First-principles data

gas-phase ion-pair formation e⁻ + InMe(NH3) → InMe⁻ + NH3⁺ + e⁻
functional: r²SCAN-D4//ωB97X-D3(BJ)
remark: not checked against measurements
thermochemical threshold at 0 K: 10.00 eV

the gas-phase oxidative addition IrCl(CO)3 + SiH4 → IrH(SiH3)Cl(CO)3
functional: transition-state theory with Eckart tunneling on ωB97M-V//ωB97X-D3(BJ)
remark: this method missed its lab check on rates; may be far slower at low pressure
base-10 logarithm of the high-pressure-limit probability of reaction per collision at 100 °C: -5.9
base-10 logarithm of the high-pressure-limit probability of reaction per collision at 200 °C: -5.5
base-10 logarithm of the high-pressure-limit probability of reaction per collision at 300 °C: -5.2
base-10 logarithm of the high-pressure-limit probability of reaction per collision at 400 °C: -4.9